Simulation summary

diffusion of B along the Σ3 (111) symmetric tilt grain boundary with a [1-10] tilt axis in bcc Mo; r²SCAN (remark: this method missed its lab check); activation enthalpy of diffusion in the [1-10] direction, including any defect formation enthalpy 1.87 eV; activation enthalpy of diffusion in the [11-2] direction, including any defect formation enthalpy 1.91 eV; change in diffusion activation energy from bulk to boundary (direction of lowest activation energy) 0.58 eV; Qgb − Qv + E_seg (minimum over directions, E_seg < 0 for segregation) -2.26 eV
aqueous-phase scission of the silicon–oxygen bond in Si(OH)F2-OSiH3 (a molecular model for SiO2) by the F⁻ ion, 2 extra explicit H2O, [etchant] = 1 M, associative pathway; ωB97M-V/SMD//B3LYP-D4 (remark: this method missed its lab check; in ωB97M-V/SMD it lies below a neighboring minimum, so is no barrier from that side); relative free energy of TS2 at 25 °C (Si-O bond formation, separated reactants taken as zero) -0.4 kJ/mol
gaseous c-C4F6, name: hexafluorocyclobutene; CCSD(T)//ωB97X-D3(BJ) (remark: not checked against measurements); vertical detachment energy (VDE) of the anion 2.03 eV
carbon-bridged OSG (SiCOH) with bridging CH2:O = 1:3 (model Si32C16O48H32), reaction Si-O + HBr → Si-Br + H-O of one molecule with one Si-O bond, a single typical 1.62 Å bond between the attacked Si (bound to 4 O) and the leaving O (bound to 2 Si, bond angle 136°); r²SCAN+rVV10 (remark: the glass is a bond-switching model; the attacked bond doesn't fully break); ZPE of the transition state minus that of the free gas and the empty glass 0.14 eV; ZPE-corrected minus uncorrected reaction energy (both measured from the free gas and the empty glass) 0.14 eV
antiparallel bilayer of MoSi2N4 midway between AbBcBbA BaAcAaB and AbBcBbA CbBaBbC stacking, stacking listed bottom to top, anions in uppercase; optB86b-vdW (remark: not checked against measurements; sensitive to the choice of valence shells); energy relative to AbBcBbA BaAcAaB stacking 31.42 meV per unit cell; interlayer gap Δz between the interfacial atomic planes 3.076 Å
dissociation of SeO2Br into SeOBr and O in the gas phase; r²SCAN-D4//ωB97X-D3(BJ) (remark: not checked against measurements); bond dissociation energy D_0 2.69 eV
(110) face of silicon in which every outermost atom carries one hydrogen atom, reaction Si-H* + BCl3 → Si-BCl2* + HCl, simulation cell cross-section 1.25 nm²; r²SCAN+rVV10; newly formed B-Si bond length in the product 2.03 Å
amorphous phase of In-Ga-Zn-O with 10:1:1 cation stoichiometry, O atom (bonded to 4 In; 3.06 Å from the defect) at an O vacancy (charge +2; the missing O was bonded to 3 In and 1 Zn; nearest metals In at 2.5 Å, In at 2.5 Å, In at 2.6 Å, Zn at 2.7 Å and In at 3.3 Å); r²SCAN (remark: such values missed their lab check; a learned potential made the glass); NQCC C_Q for ¹⁷O -2.35 MHz; η (EFG) 0.25
two-atom system of uncharged Ti and V in free space, lowest-energy state found, with respect to the isolated atoms; scalar-relativistic MP2 (remark: not checked against measurements; less sure, as one determinant describes the pair poorly; far from CCSD(T), as second order isn't enough); potential energy of interaction with the atoms 1.5 Å apart -3.647 eV; potential energy of interaction with the atoms 1.6 Å apart -3.472 eV; potential energy of interaction with the atoms 1.8 Å apart -4.252 eV
post-abstraction complex for PtF6 + SiH3 → PtF5 + SiH3F (gas phase), doublet state; r²SCAN-D4//ωB97X-D3(BJ) (remark: not checked against measurements; strong spin-orbit coupling is left out); relative enthalpy ΔH at 298 K (isolated reactants taken as zero) -454.8 kJ/mol
CF2 on a suspended single layer of WS2, adsorbed without dissociation, 0.72/nm²; r²SCAN+rVV10 (remark: not checked against measurements); adsorption energy (negative if bound) -0.18 eV
gas-phase reaction BH2(OiPr) → BH2(OH) + propene; CCSD(T)//PBE0-D3(BJ) (remark: not checked against measurements); enthalpy of activation, ΔH‡, at T = 298 K for one step 258.9 kJ/mol
gas-phase dissociation CaMe⁺ → Ca + CH3⁺; ωB97M-V//ωB97X-D3(BJ) (remark: not checked against measurements); 0 K dissociation energy 5.75 eV
single Cd atom on freestanding 1H-TaS2 monolayer with one S vacancy in the top S layer, at the transition state for crossing the sheet; rev-vdW-DF2; height relative to the layer mid-plane (negative below) -0.38 Å; QB(Cd) 0.61 e; Hirshfeld moment on Cd 0.00 μB; net magnetic moment (spin) 0 μB; shortest Cd–S distance d_min 2.38 Å; shortest Cd–Ta distance d_min 2.98 Å
Al on Zr's site in a stack of monoclinic ZrO2(010) between TiN(001) electrodes, interface 1, 2.4 Å from the electrode's outermost plane, site bonded to 1 N and 6 O, 9.2×10¹³ /cm²; GGA-PBEsol (remark: one site in one model); number of electrons transferred from the defect to the electrode (Bader) -0.27; Bader charge of the Al atom 2.54 e
rocksalt MgO, Va_Mg defect, charge 0, spin 1, about D4h symmetry, nucleus: O with 5 Mg at 2.01 to 2.06 Å, 3.05 Å from the atom with the most spin, mean of 4 alike; DD-PBE0 on HSE06 geometries (remark: HSE06, which gave the structure, may spread the hole too far); isotropic ¹⁷O hyperfine constant A_iso -2.70 MHz; b(¹⁷O) in A∥ = a + 2b 1.69 MHz; net spin within the atom's Voronoi cell 0.035 electrons
SiCl2(OH)⁻ formation by electron attachment to gas-phase SiCl3(OH) with loss of a neutral chlorine atom; ωB97M-V//ωB97X-D3(BJ) (remark: not checked against measurements); Eth (thermochemical, 0 K) 2.18 eV
amorphous InGaZnO4 (a-InGaZnO4), O atom (bonded to 3 In and 1 Zn; 3.47 Å from the defect) at an O vacancy (charge 0; the missing O was bonded to 2 In and 2 Zn; nearest metals In at 1.7 Å, Zn at 1.8 Å, In at 2.4 Å, Ga at 3.0 Å and Zn at 3.5 Å); r²SCAN (remark: not checked against measurements; a learned potential made the glass; includes a lasting rearrangement of the glass; with the core hole its sign may differ); O 1s binding energy shift without final-state effects, relative to the O average in the defect-free film 0.00 eV; O 1s binding energy shift without final-state effects, relative to the same atom in the absence of the defect -0.30 eV
MoSi2 [I4/mmm], C11b phase, tensile loading in the [001] direction with the other stresses relaxed, hydrostatic pressure fixed at 4 GPa, stress and strain measured from the hydrostatically loaded state; RPBE (remark: past the first instability in r2SCAN); true stress at 12.5% tensile strain 33.5 GPa; true stress at 15% tensile strain 35.6 GPa; true stress at 17.5% tensile strain 36.6 GPa; true stress at 20% tensile strain 36.8 GPa; true stress at 22.5% tensile strain 36.2 GPa; true stress at 25% tensile strain 35.2 GPa
freestanding (001)-oriented HfO2 thin film 6 cation layers thick, cut from the ferroelectric orthorhombic Pca2_1 phase, polar axis along c, 1×2 supercell, 1 O²⁻ transferred from the negative to the positive surface per 52 Å²; r²SCAN+rVV10 (remark: not checked against measurements); average bond length of 2-fold coordinated O at the negative polar surface 1.96 Å; average Bader charge of O bonded to 2 cations at the negative polar face -1.23 e; average bond length of 3-fold coordinated O at the negative polar surface 2.13 Å; average Bader charge of O bonded to 3 cations at the negative polar face -1.34 e
reaction of H3O⁺(aq) with the TiO2 model cluster Ti(OH)2F-OTi(OH)3 that hydrolyzes the Ti–O bond, 3 extra explicit H2O, [etchant] = 1 M, hydrolysis pathway; ωB97M-V/SMD//B3LYP-D4 (remark: this method missed its lab check; the change with temperature is unreliable; the metal has fewer neighbors than in many solids, so may react far more easily than its film; the metal may hold too few waters; ωB97M-V's barriers on metals are below measured ones; forms with a further bridge, which can be much lower, were left out); Gibbs free energy barrier at 80 °C (largest rise from the reactants or any preceding minimum) 45.3 kJ/mol; base-10 logarithm of the per-bond Eyring rate in s⁻¹ at 80 °C and an etchant concentration of 1 mol L⁻¹ 6.2; Gibbs free energy barrier at 160 °C (largest rise from the reactants or any preceding minimum) 63.2 kJ/mol; base-10 logarithm of the per-bond Eyring rate in s⁻¹ at 160 °C and an etchant concentration of 1 mol L⁻¹ 5.3
amorphous In-Ga-Zn oxide (In:Ga:Zn = 3:2:1), O atom (bonded to 2 In, 1 Ga and 1 Zn; to 1 In, 1 Ga and 1 Zn without the defect; 3.71 Å from the defect) at an O vacancy (charge 0; the missing O was bonded to 2 In and 1 Zn; nearest metals In at 1.6 Å, In at 2.3 Å, Ga at 2.8 Å, Zn at 2.9 Å and Ga at 3.4 Å); r²SCAN (remark: such values missed their lab check; a learned potential made the glass); NQCC C_Q for ¹⁷O 3.74 MHz; η (EFG) 0.47
N on O's site in amorphous In-Ga oxide (In:Ga = 1:2), mean over sites; HSE06 (relaxed in HSE06) (remark: a learned potential made the glass; not checked against measurements, and a related check on crystals missed; the RPA puts such levels lower in energy); Ec − ε(+/-) 1.07 eV
the Ti-terminated C49 TiSi2(010) / 3.2 O atoms per nm² / Si2-terminated C49 TiSi2(010) junction, listed from the bottom up, close-packed rows parallel; LAK + Landauer transport (remark: the same calculation in r2SCAN missed its lab check on sharp joins of pure metals; an idealized interface; may not be converged); resistance–area product (RA) 11.7 fΩ m²; average electron reflection coefficient 71.3 %; G/A (Landauer) 0.06090 ×10¹⁵ S/m²